Q: What does r²SCAN give for the (116) facet of tetragonal Ca2YW2O8(AsO4) [#88] (O-terminated, with O, O and O beneath)?
A: The specific surface energy is 0.88 J m-2.